Simulation summary

HgZnNi2F8 in Cmmm
functional: HSE06
maximum magnitude of the atomic-sphere moment μ(Ni): 1.76 μ_B

Sr2CuPtO6 in P21/c
functional: HSE06
maximum magnitude of the atomic-sphere moment μ(Cu): 1.00 μ_B
maximum magnitude of the atomic-sphere moment μ(Pt): 0.43 μ_B
maximum magnitude of the atomic-sphere moment μ(O): 0.26 μ_B

monoclinic magnesium manganese niobium oxide (Mg2MnNb2O8) in C2/c, no. 15
functional: HSE06
maximum magnitude of the atomic-sphere moment μ(Mn): 4.22 μ_B

monoclinic calcium rhodium tin oxide (Ca2RhSnO6) in P2_1/c, no. 14
functional: HSE06
maximum magnitude of the atomic-sphere moment μ(Rh): 0.58 μ_B

tetragonal rubidium potassium manganese fluoride (RbKMnF4) in I4mm, no. 107
functional: HSE06
maximum magnitude of the atomic-sphere moment μ(Mn): 4.24 μ_B

orthorhombic sodium cobalt iron fluoride (NaCo2FeF8) in Cmmm, no. 65
functional: HSE06
maximum magnitude of the atomic-sphere moment μ(Fe): 4.11 μ_B
maximum magnitude of the atomic-sphere moment μ(Co): 2.63 μ_B

monoclinic silver iridium bromide (Ag3IrBr7) in Cm, no. 8
functional: HSE06
maximum magnitude of the atomic-sphere moment μ(Br): 0.18 μ_B
maximum magnitude of the atomic-sphere moment μ(Ag): 0.14 μ_B

rhombohedral AcMo3(BO3)4 in R32, no. 155
functional: HSE06
maximum magnitude of the atomic-sphere moment μ(Mo): 1.73 μ_B

rhombohedral rubidium thallium iron chloride (Rb2TlFeCl6) in R-3m, no. 166
functional: HSE06
maximum magnitude of the atomic-sphere moment μ(Fe): 4.09 μ_B

Mo(S2O5)(SO4) in Cc
functional: HSE06
maximum magnitude of the atomic-sphere moment μ(Mo): 1.08 μ_B

orthorhombic manganese indium oxide (Mn2InO5) in Pbam, no. 55
functional: HSE06
maximum magnitude of the atomic-sphere moment μ(Mn): 3.27 μ_B

tetragonal Ag(BF4)F in P4/n, no. 85
functional: HSE06
maximum magnitude of the atomic-sphere moment μ(Ag): 0.57 μ_B

tetragonal cesium vanadium bromide (Cs2VBr4) in I4/mmm, no. 139
functional: HSE06
maximum magnitude of the atomic-sphere moment μ(V): 2.61 μ_B

Fr2TaAt6 in I4/mmm
functional: HSE06
maximum magnitude of the atomic-sphere moment μ(Ta): 0.73 μ_B

orthorhombic Ba3Cu3Sc3InO12 in I222, no. 23
functional: HSE06
maximum magnitude of the atomic-sphere moment μ(Cu): 0.68 μ_B
maximum magnitude of the atomic-sphere moment μ(O): 0.17 μ_B

rhombohedral rubidium chromium bromide (Rb3CrBr6) in R-3c, no. 167
functional: HSE06
maximum magnitude of the atomic-sphere moment μ(Cr): 2.94 μ_B

triclinic SrCr2(P2O7)2 in P-1, no. 2
functional: HSE06
maximum magnitude of the atomic-sphere moment μ(Cr): 2.44 μ_B

cubic yttrium copper nickel oxide (YCu3Ni4O12) in Im-3, no. 204
functional: HSE06
maximum magnitude of the atomic-sphere moment μ(Ni): 1.13 μ_B
maximum magnitude of the atomic-sphere moment μ(Cu): 0.13 μ_B

cubic MnSO4 in F-43m, no. 216
functional: HSE06
maximum magnitude of the atomic-sphere moment μ(Mn): 4.11 μ_B
experiment: MnSO4 (orthorhombic, Cmcm): ordered moment = 4.8 μB (for Mn, 4.2 K)

BaNdFe2O5 in Pmma
functional: HSE06
remark: 4f moments left out
maximum magnitude of the atomic-sphere moment μ(Fe): 3.78 μ_B
maximum magnitude of the atomic-sphere moment μ(O): 0.15 μ_B

NiSbO4 in Imma
functional: HSE06
maximum magnitude of the atomic-sphere moment μ(Ni): 0.90 μ_B

monoclinic yttrium nickel aluminum oxide (Y2NiAlO6) in P2_1/c, no. 14
functional: HSE06
maximum magnitude of the atomic-sphere moment μ(Ni): 0.91 μ_B

beta-FeSO4
functional: HSE06
maximum magnitude of the atomic-sphere moment μ(Fe): 3.45 μ_B
experiment: FeSO4 (CrVO4 type, Cmcm): ordered moment = 4.1 μB (for Fe)

GaTi4Se4S4 in F-43m
functional: HSE06
maximum magnitude of the atomic-sphere moment μ(Ti): 0.59 μ_B